Simulation summary

Calculations on a (2 1 1)-oriented tetragonal Zr2Ge surface [No. 140] with r²SCAN yield a surface energy of 1.9 J/m2.

With r²SCAN, we obtain for S4N2 [P42nm] a density of 2.05 g/cm³, an energy above competing phases of 457 meV/atom and a cohesive energy of 3.11 eV/atom. As measured, S4N2 (phase not stated) has a density of 2.21 g/cm³.

With r2SCAN with independent particles and G0W0's gap, where absorption reaches 1 per μm, we obtain for tetragonal ordered Mg0.2Cd0.8Se [No. 82] a photon energy at which absorption reaches 1 per μm of 2.27 eV.

With r2SCAN+U with independent particles and HSE06's gap, at long wavelengths, we obtain for fingerite (Cu11V6O26) (gap: HSE06, wavelength: 589, thickness: 500) a long-wave refractive index by independent particles of 2.19 and a long-wave birefringence by independent particles of 0.137.

With DD-r2SCANH with spin-orbit coupling, we obtain for tetragonal Ba3Lu2O5Te [No. 123] an excess of the least direct gap over the band gap by DD-r2SCANH of 0.00 eV.

Calculations on a (1 1 1)-oriented cubic Tb2RhIr surface [No. 225] with r²SCAN yield a work function of 3.2 eV.

With r²SCAN, we obtain for a (0 0 1)-oriented monoclinic Nd2Te4O11 surface [No. 15] (remark: 4f levels left out) an ionization energy of 5.8 eV.

Calculations on monoclinic NaZn(SO4)F [No. 15] with r2SCAN's bands fitted to HSE06's (with spin-orbit coupling) yield a band gap of the bands used, in HSE06 with spin-orbit coupling of 6.66 eV.

Calculations on orthorhombic Ti4N [No. 65] with r²SCAN yield a formation energy of -0.8 eV/atom.

With r2SCAN+U, we obtain for monoclinic Cu3O2(BO3) [No. 14] a density of 5.19 g/cm³ and an energy above competing phases of 46 meV/atom.

With r2SCAN+rVV10, we obtain for tetragonal NdScSi [No. 139] a density of 4.96 g/cm³, an energy above competing phases of -28 meV/atom and a states at Fermi level of 0.51 per eV per atom.

Calculations on cubic YZr2Sn [No. 225] with r2SCAN+rVV10 (remark: the magnetic order is undecided) yield a largest atomic moment of 0.30 μB, a magnetisation of 0.11 T, a size of the spin polarisation at Fermi level of 62 % and a lead of parallel spins over the best other order of 0.0 meV per magnetic atom.

Calculations on Ir3Zn [Imm2] with r²SCAN yield a formation energy of -0.1 eV/atom.

Calculations on monoclinic Ti5VC5 [No. 12] with r²SCAN yield a plasma energy in r2SCAN of 3.27 eV, a resistivity at 300 K of a square wire 8 nm wide in r2SCAN of 49.0 μΩ cm, a phonon-limited resistivity at 77 K by Ziman's formula in r2SCAN of 1.95 μΩ cm, a Drude lifetime of the electrons at 300 K in r2SCAN of 13.9 fs, a rise of the phonon-limited resistivity with temperature at 300 K of 0.493 % per K and a ratio of the highest to the lowest resistivity by direction in r2SCAN of 1.26.

Calculations on ilmenite-type magnesium metastannate with PBE0 yield a net magnetic moment of 0.0 μB/atom.

With r²SCAN, we obtain for YMgGa3 [I-4m2] (spin-orbit: if heavy) a logarithmic mean energy of the phonons that couple in r2SCAN, with any correction for spin-orbit coupling of 12.0 meV, a London penetration depth without defects in r2SCAN, with any correction for spin-orbit coupling of 52 nm, a coherence length without defects in r2SCAN, with any correction for spin-orbit coupling of 131 nm, a spread of the superconducting gap over the Fermi surface in r2SCAN, with any correction for spin-orbit coupling of 37 %, a product of λ and the phonons' mean square energy in r2SCAN, with any correction for spin-orbit coupling of 167 meV² and a thermodynamic critical field at 0 K of 37 mT.

Calculations on trigonal ZnInON [No. 156] with r²SCAN yield a volume of 14 Å³/atom.

With r²SCAN, we obtain for filled skutterudite LaFe4Sb12 a shear modulus of 63 GPa and a Young's modulus of 146 GPa. Measurements on LaFe4Sb12 (Im-3) find a shear modulus of 57 GPa (skutterudite, 298 K, 99% dense) and a Young's modulus of 141 GPa (skutterudite, 298 K, 99% dense).

Calculations on rhombohedral Cd3InAlO6 [No. 160] with r²SCAN yield a formation energy of -1.8 eV/atom.

Calculations on SrZn2O3 [Immm] with PBEsol, with HSE06's band energies yield a hole mobility from full matrix elements, along the best axis of 31 cm²/(V s), a size of the Seebeck coefficient with 10¹⁸ holes per cm³, by that model of 600 μV/K, a holes' density-of-states mass on HSE06's bands of 3.23 mₑ, a weighted electron mobility, the mobility times the density-of-states mass to the power 3/2 of 22 cm²/(V s), a weighted hole mobility, the mobility times the density-of-states mass to the power 3/2 of 80 cm²/(V s) and an ambipolar mobility of 25.3 cm²/(V s).

Calculations on a (0001)-oriented rhombohedral Y3GaS6 surface [No. 146] with r²SCAN yield a surface energy of 0.2 J/m2.

With r2SCAN+rVV10, we obtain for monoclinic Tl8S3Cl2 [No. 12] a bulk modulus of 17 GPa.

With r²SCAN, we obtain for monoclinic Pt5B2 [No. 12] a volume of 13 Å³/atom.

Calculations on orthorhombic La2Ir3Ge5 [No. 72] with r²SCAN yield a density of 10.66 g/cm³, an energy above competing phases of -12 meV/atom, a cohesive energy of 5.69 eV/atom and a states at Fermi level of 0.36 per eV per atom.